Simulation summary

| formula | theory | remark | result |
|---|---|---|---|
| hexagonal AlN(10-10) grown on tetragonal InPS4(100) | r2SCAN+rVV10 | - | work of separation 0.866 J m⁻²; d_min (film–substrate) 1.73 Å; interface dipole barrier -1.30 eV |
| monoclinic Cu2GeS3(010) grown on cubic Cu3NbS4(110) | r2SCAN+rVV10 | - | work of separation 0.739 J m⁻²; d_min (film–substrate) 2.15 Å; interface dipole barrier 0.419 eV |
| AlPt/HfO2 interface | r2SCAN with HSE06 band edges | a learned potential made the glass; doubtful | hole injection barrier 3.75 eV |
| cubic Ir3Ge7(110) grown on cubic CdSe(110) | r2SCAN+rVV10 | - | d_min (film–substrate) 2.52 Å; interface dipole barrier -0.0206 eV |
| monoclinic MoO2(10-1) grown on monoclinic Ca3V2O8(100) | r2SCAN+rVV10 | - | d_min (film–substrate) 1.93 Å; interface dipole barrier 0.578 eV |
| Ga/GaP(110) metal-semiconductor junction | r2SCAN | - | interface energy per unit area 0.822 J m⁻² |
| D019 Ti3Al(0001) contact on orthorhombic perovskite BaTiO3(100) | r2SCAN+rVV10 with HSE06 band edges | this method failed a lab check: a barrier's change between two metals on one substrate | electron injection barrier 0.137 eV; hole injection barrier 3.38 eV |
| rhombohedral ZnGeO3(0001) grown on trigonal CaZn2As2(0001) | r2SCAN+rVV10 | - | work of separation 1.06 J m⁻²; d_min (film–substrate) 2.05 Å; interface dipole barrier -0.511 eV |
| orthorhombic Sr2Sn(001) grown on rhombohedral Ba3As2O8(01-12) | r2SCAN+rVV10 | - | work of separation 0.787 J m⁻²; d_min (film–substrate) 2.45 Å; interface dipole barrier 1.03 eV |
| rhombohedral CuGaO2(01-12) grown on orthorhombic PdSe2(001) | r2SCAN+rVV10 | - | work of separation 0.540 J m⁻²; d_min (film–substrate) 2.74 Å; interface dipole barrier 0.0852 eV |
| Cmc21 Ge2ON2(110) on Fm-3m Ar(110) | r2SCAN+rVV10 | - | work of separation 0.102 J m⁻²; d_min (film–substrate) 3.20 Å; interface dipole barrier 0.235 eV |
| Ni(001) in contact with GeO2(0001) (quartz structure) | r2SCAN+rVV10 with HSE06 band edges | - | electron injection barrier 1.70 eV |
| rhombohedral InSe(0001) on tetragonal CuInSe2(101) | r2SCAN+rVV10 with HSE06 band edges | - | valence band step from CuInSe2 to InSe -0.0292 eV; conduction band step from CuInSe2 to InSe 0.353 eV |
| monoclinic Nb2Se3(10-1) grown on NaCl-type LiI(110) | r2SCAN+rVV10 | - | d_min (film–substrate) 2.99 Å; interface dipole barrier 0.148 eV |
| hexagonal BaAgSb(10-10) on cubic SrS(100) | r2SCAN+rVV10 with HSE06 band edges | - | valence band step from SrS to BaAgSb 2.37 eV; conduction band step from SrS to BaAgSb -0.687 eV |
| CdTe/CdS0.25Te0.75 on CdTe(001) | HSE06 + spin-orbit coupling | - | conduction band step from CdTe to CdS0.25Te0.75 -0.265 eV; valence band step from CdS0.25Te0.75 to CdTe 0.0585 eV; theoretical energy gap of CdTe 1.27 eV; theoretical energy gap of CdS0.25Te0.75 1.06 eV |
| Cmcm InI(010) on Fm-3m BaF2(110) | r2SCAN+rVV10 | - | work of separation 0.325 J m⁻²; d_min (film–substrate) 2.42 Å; interface dipole barrier 1.22 eV |
| CaSi/AlGaAs2(001) metal-semiconductor junction | r2SCAN with HSE06 band edges | this method failed a lab check: a barrier's change between two contacts on one III–V crystal; this method failed a lab check: a barrier's change between two nitrides or other such compounds on Si or Ge | electron injection barrier 0.778 eV; hole injection barrier 0.962 eV |
| Cmcm CsCuO(100) on P42/nmc HfO2(001) | r2SCAN+rVV10 | - | work of separation 1.07 J m⁻²; d_min (film–substrate) 2.02 Å; interface dipole barrier -2.20 eV |
| Fm-3m RbI(100) on P63/mmc WSe2(0001) | r2SCAN+rVV10 with HSE06 band edges | - | valence band step from WSe2 to RbI -0.945 eV; conduction band step from WSe2 to RbI 2.25 eV |
| orthorhombic BiTi8O7(010) contact on hexagonal BaAgP(0001) | r2SCAN+rVV10 with HSE06 band edges | this method failed a lab check: a barrier's change between two metals on one substrate | electron injection barrier 0.916 eV; hole injection barrier -0.181 eV |
| wurtz-stannite AgCd2GaS4(100) grown on cubic AlAs(110) | r2SCAN+rVV10 | - | work of separation 0.783 J m⁻²; d_min (film–substrate) 2.27 Å; interface dipole barrier 0.151 eV |
| Ccce AuSn4(110) on C2/m HgCdO2(100) | r2SCAN+rVV10 | this method failed a lab check: work of separation | work of separation 1.01 J m⁻² |
| cubic FeCo(110) grown on cubic ZrIr3(110) | r2SCAN+rVV10 | - | work of separation 5.19 J m⁻²; d_min (film–substrate) 2.45 Å; contact potential Vc 0.313 eV |